Calculated properties

amorphous mixed oxide of indium, gallium and zinc in the atomic proportions 2:3:1, O atom (bonded to 2 In and 1 Ga; 3.82 Å from the defect) at interstitial H (charge -1; as a hydroxyl; nearest metals Ga at 2.4 Å, In at 2.6 Å, Ga at 2.6 Å, In at 3.0 Å and Zn at 3.1 Å)
functional: LAK on r2SCAN geometries
remark: such values missed their lab check; a learned potential made the glass; metals trap two of the electrons, and in HSE06 such forms are almost never as stable as charge +1
quadrupole coupling C_Q of ¹⁷O: 4.37 MHz

amorphous form of InGaZnO4, O atom (bonded to 1 In, 1 Ga and 1 Zn; to 3 In, 1 Ga and 1 Zn without the defect; 2.39 Å from the defect) at an O vacancy (charge +2; the missing O was bonded to 2 In and 1 Zn; nearest metals Zn at 2.1 Å, In at 2.2 Å, In at 2.4 Å, Ga at 3.1 Å and Ga at 3.4 Å)
functional: LAK on r2SCAN geometries
remark: such values missed their lab check; a learned potential made the glass
quadrupole coupling C_Q of ¹⁷O: 2.87 MHz

amorphous HfO2 with a surface OH density of 6.7 nm⁻², O atom (bonded to C, and to Hf of the surface; accepting an H bond from O) of intact adsorbed hexafluoroacetylacetone (enol), adsorbed at a surface density of 0.84 × 10¹⁴ per cm²
functional: HSE06 ΔSCF on r2SCAN+rVV10 geometries
remark: its lab check passed, but had no case like this; one small patch, and a learned potential made the glass; at best metastable, as a reacted form is lower; a bond of the surface opens
core-level O 1s binding energy (from the vacuum level of the adsorbate-free surface, calibrated to one measured line): 536.60 eV
core-level O 1s binding-energy shift (relative to the substrate's own line): 2.25 eV

reaction Ru(CH3C(O)CHC(CH2)O)(acac)(CO)2* → Ru(acac)(CO)2* + CH3C(O)CHC(CH2)O* on Ru(0001), acac: acetylacetonate
functional: r2SCAN+rVV10//rev-vdW-DF2
remark: this method puts whole depositions too far uphill
reaction energy (each species adsorbed separately): -0.58 eV

Mo in Im-3m, #229, pulled along [111] under a steady isostatic pressure of 4 GPa, otherwise free to deform, stress and strain zeroed after pressurization
functional: RPBE
true tensile stress (at 1% tensile strain): 2.61 GPa
true tensile stress (at 2.5% tensile strain): 6.22 GPa
true tensile stress (at 5% tensile strain): 11.4 GPa
true tensile stress (at 7.5% tensile strain): 15.7 GPa
true tensile stress (at 10% tensile strain): 19.4 GPa
true tensile stress (at 12.5% tensile strain): 22.1 GPa

CO* on Si-terminated CoSi2(111) precovered with 16.1 Si*/nm², 1.12 nm² of surface per periodic cell
functional: RPBE//rev-vdW-DF2
remark: the same calculation in rev-vdW-DF2 missed its lab check on clean surfaces
adsorption energy (negative if bound): 0.13 eV
change in adsorption energy from the clean surface (positive if weaker): 1.29 eV

c-Si, substitutional C dopant paired with a substitutional Sb dopant, charge -1, atom: C with 3 Si at 1.87 to 1.89 Å, part of the defect
functional: HSE06 ΔSCF on r2SCAN geometries
remark: such values missed their lab check; one k-point can split like atoms by about 0.3 eV
core-level C 1s binding-energy shift (relative to C on Si's site at charge 0): -2.24 eV

Re in P63/mmc, Ru on Re's site at the I2 stacking fault on (0001)
functional: PBEsol on r2SCAN geometries
remark: not checked against measurements
segregation energy (on the site nearest the fault plane, negative if bound): 0.144 eV
segregation energy (on the lowest site near the fault, negative if bound): -0.016 eV